Computed values

With PET-OMat-S (machine-learned potential), we obtain for Cs3Au2I (Immm) (-2% [001] uniaxial strain) (remark: without LO-TO splitting) a maximum zone-center phonon frequency (no LO-TO splitting) of 70 cm-1. Calculations on Ba2HgTe2F2 (P-4m2) with HSE06 yield a ρ of 6.391 g/cm3, a mean NN distance of 2.753 angstrom, an a of 4.518 angstrom, a cell length c of 9.781 angstrom and an avg. NN distance at the Hg site (4 neighbors) of 2.856 angstrom.